Compound, Symmetry, Case, Theory, Remark, Result
CaCuP (calcium copper phosphide), P6_3/mmc, -, PET-MAD-S 1.6 (machine-learned potential), without LO-TO splitting, top zone-centre optical mode 292 1/cm
Nb3Se2Te4, P3m1, at 1 GPa, r2SCAN+rVV10, -, density of states within about 0.2 eV of the Fermi energy 0.984 states/eV per atom
MnAu5 intermetallic, P-62m, at 9 GPa, HSE06, without LO-TO splitting, top zone-centre optical mode 189 1/cm
Sc3GaAl2N6 (scandium gallium aluminum nitride), P3m1, -, PBEsol, -, Voigt–Reuss–Hill shear modulus 64.65 GPa; aggregate Young's modulus Y (VRH) 171.5 GPa; c11 266.6 GPa; c12 119.6 GPa; c13 126.0 GPa